Computed values

According to DFT (r2SCAN), the W-Ni-Ga compound WNi14Ga (space group P4/mmm, no. 123) has a V/N of 10.9 Å^3/atom.

At the r²SCAN+U level, the calcium cobalt tungsten oxide Ca2CoWO6 (space group P21/c, no. 14) shows an electron band mass of 7.30 m0.

At the DFT (r2SCAN) level, the Sc-Mn-In compound Sc2MnIn (space group P4/mmm, no. 123) shows an abs(CQ) for Mn of 24.3 MHz, a frequency of the uppermost Mn NQR line of 7.28 MHz, an EFG tensor eigenvalue Vzz for In of -7.16 ×10²¹ V/m², a quadrupole asymmetry parameter for indium of 0.00, an abs(CQ) for In of 134 MHz and a frequency of the uppermost In NQR line of 22.3 MHz.

At the DFT (r2SCAN) level, the Mg-In-Sn compound Mg5In6Sn (space group Immm, no. 71) shows an E_f of -0.09 eV per atom.

According to r²SCAN with spin–orbit coupling, PaO(OH)Se (space group P21/m, no. 11) has a valence-band spin splitting of 0.00 meV, a valence-band spin-splitting constant of 0.00 eV Å, an energy separation of the spin-split conduction bands of 0.00 meV and a CB spin-splitting coefficient α of 0.00 eV Å.

At the r²SCAN+rVV10 level, C32H28MnO10 (space group P-1) shows a hydrostatic pressure coefficient of the energy gap of -269 meV/GPa, a calculated band gap volume deformation potential of 3.87 eV, a calculated direct band gap deformation potential ∂Eg,dir/∂ln V of 3.87 eV, a d ln M/d ln V of -0.01 and a bulk modulus (K) of 14.4 GPa.

At the DFT (r2SCAN) level, Ta5CrRu4 (space group P4/mmm) shows a N(EF) of 0.42 per eV per atom.

According to r²SCAN+rVV10, Ba2CuBr6 (space group P21/c) has a valence-band hole effective mass at an angle of 2° to the reciprocal axis c* of 2.1 m0, a hole effective mass along [010] of 6.9 m0 and a hole effective mass mh* at 2° from [100] of 7.9 m0.

At the r²SCAN+rVV10 level, C9H11AlO2S (space group P-1, no. 2) shows an occupation n_2p per O atom of 4.7, an occupied O 2p band centre relative to the VBM of -4.64 eV, an occupation n_3p per S atom of 3.9 and an occupied S 3p band centre relative to the VBM of -2.62 eV.

According to DFT (r2SCAN), the chromium iridium nitride Cr3IrN (space group Pm-3m, no. 221) has a modulus of rigidity of 141 GPa, a modulus of elasticity in tension of 340 GPa, a Poisson's ratio of 0.21, a crystal density of 10.3 g/cm^3, a bulk modulus (K) of 194 GPa and a universal anisotropy of 0.04.

According to r²SCAN+U, Sn3MoF9 (space group Cc) has a magnetization M of 0.23 μ_B/atom.

At the DFT (r2SCAN) level, Mg5Au6In (space group Immm) shows a plasma energy ħω_p of 7.19 eV, a r.m.s. Fermi speed of 11.7 ×10⁵ m/s, a ρλ of 11.6 ×10⁻¹⁶ Ω m², a lowest plasma frequency ωp of 6.61 eV, an ωp,max of 7.65 eV and a product of resistivity and electron mean free path along the most favourable axis of 10.3 ×10⁻¹⁶ Ω m².

According to DFT (r2SCAN), ordered Hf1.5Zr0.5Ru (space group P4/mmm, no. 123) has a dNN(Hf–Ru) of 2.80 Å and a dNN(Hf–Zr) of 3.12 Å.

According to r²SCAN+rVV10, Ge3TeSe2 (space group Cmc21, no. 36) has an occupied Te 5p band centre relative to the VBM of -2.84 eV, an occupation n_4p per Se atom of 4.3 and an occupied Se 4p band centre relative to the VBM of -3.37 eV.

According to r²SCAN+rVV10, In(SeO3)Cl (space group Pbca, no. 61) has an occupation n_3p per Cl atom of 5.4, an occupied Cl 3p band centre relative to the VBM of -1.64 eV, an occupation n_2p per O atom of 4.8 and an occupied O 2p band centre relative to the VBM of -2.59 eV.

According to r²SCAN+rVV10 shifted to the HSE06 gap, C14H8CuF4N4O4 (space group P-1, no. 2) has a n(0) of 1.70, an optical dielectric constant of 2.88, a RI at 589 nm of 1.73, a long-wavelength refractive-index anisotropy of 0.288, a double refraction for 589 nm light of 0.316 and an Abbe number (νd) of 31.